Ca₃Ga₅ in Cmcm was studied in r2SCAN + SOC (remark: The undoped crystal's own electrons and holes change the coefficient by 10 μV/K or more up to 10²¹ per cm³ at 300 K, up to 10²¹ at 600 K and up to 10²¹ at 900 K, and the second set's often at heavier doping and lower temperature too. Those values hang on the overlap, and on giving electrons and holes the same relaxation time. r2SCAN can close a real gap. HSE06 gives these bands no gap), where its undoped Seebeck coefficient α at 300 K (scattering rate ∝ DOS) equals 2 uV/K, its undoped Seebeck coefficient α at 600 K (scattering rate ∝ DOS) equals 5 uV/K and its undoped Seebeck coefficient α at 900 K (scattering rate ∝ DOS) equals 9 uV/K.

Ti₃CrIr₂ in P4/mmm was studied in r²SCAN, where its Curie temperature (Tc) equals 377 K.